Computed values

crystal & space group & case & method & lowest optical phonon at the zone centre (negative if imaginary) [cm⁻¹] \\
\hline
Pt$_7$Zn intermetallic & Fm$\bar{3}$m, no. 225 & - & PET-OMat-S (machine-learned potential) & 64.64 \\
YCo2P2 & I4/mmm & -2.4% biaxial strain in the (100) plane & HSE & 181.8 \\
niobium phosphide NbP$_2$ & C2/m, no. 12 & -1% biaxial strain parallel to (001) & PET-OMat-S (machine-learned potential) & 140.6 \\
Sc$_3$RhIn$_2$ intermetallic & P4/mmm, no. 123 & - & MACE-MPA-0 (machine-learned potential) & 65.38 \\